Simulation summary

- Cr<sub>2</sub>TiB<sub>2</sub> (I4/mmm): DFT-r2SCAN real part of the relative permittivity at 633 nm 3.3, Im(ε) at 633 nm 30
- CuPd<sub>8</sub>P<sub>2</sub> (C2/m): DFT-r2SCAN L* 80, a* 0.00, b* coordinate in CIELAB colour space 3, chroma C* 3
- As<sub>2</sub>TeSe<sub>2</sub> (R3m): r2SCAN + SOC valence-band spin splitting 20 meV, magnitude of the conduction-band spin splitting 59 meV, SOC-induced spin-splitting parameter α (conduction band) 1.8 eV Å
- K<sub>3</sub>SiTe<sub>3</sub> (C2/m): r2SCAN + SOC valence-band spin splitting 0.00 meV, k-linear spin-splitting coefficient of the valence band 0.00 eV Å, magnitude of the conduction-band spin splitting 0.00 meV, SOC-induced spin-splitting parameter α (conduction band) 0.00 eV Å
- Rb6Br5 (C2/m): r2SCAN+rVV10 magnetic moment 0.09 μ_B/atom
- Al<sub>4</sub>Ni<sub>2</sub>ZrSc (Amm2): DFT-r2SCAN magnitude of e²qQ/h at the Zr site 29.5 MHz, highest NQR transition frequency for Zr 8.28 MHz
- RuCuCsF<sub>6</sub> (C2/c): DFT-r2SCAN ⟨q<sub>Bader</sub>⟩(Cs) 0.95 e, ⟨q<sub>Bader</sub>⟩(Cu) 1.39 e, ⟨q<sub>Bader</sub>⟩(Ru) 1.85 e, ⟨q<sub>Bader</sub>⟩(F) -0.70 e
- Sb<sub>16</sub>Se<sub>3</sub> (R-3m): r2SCAN+rVV10 cell volume per atom 29.7 A^3/atom
- Pt9ZnSb2 (P4/mmm): DFT-r2SCAN per-atom electron population of the occupied Pt(5d) states 9.1, occupied Pt 5d band centre relative to E<sub>F</sub> -3.58 eV, per-atom electron population of the occupied Zn(3d) states 10, occupied Zn 3d band centre relative to E<sub>F</sub> -7.38 eV, per-atom electron population of the occupied Sb(5s) states 1.7, occupied Sb 5s band centre relative to E<sub>F</sub> -10.50 eV
- AuYTe<sub>2</sub> (Cm): r2SCAN+rVV10 bulk modulus B 33 GPa
- C<sub>11</sub>H<sub>9</sub>CdN<sub>7</sub>O<sub>4</sub> (P-1): r2SCAN+rVV10 shifted to the HSE06 gap principal index of refraction at λ = 589 nm with vibration direction 23° from c 1.59, refractive index at 589 nm in a direction 43° from the a axis 1.94, refractive index at 589 nm in a direction 12° from the b axis 2.01
- Mn<sub>3</sub>ZnLi<sub>2</sub>O<sub>8</sub> (P2<sub>1</sub>3): r2SCAN+U E<sub>hull</sub> 0.0 meV atom⁻¹, crystal density 4.55 g/cm3 [experimental value: Mn3ZnLi2O8 (ordered spinel): density = 4.5 g/cm³ (X-ray density)]